Calculations on ZrSiC2 (P3m1) with PET-OMat-S (machine-learned potential) yield an energy of formation of -0.02 eV/atom.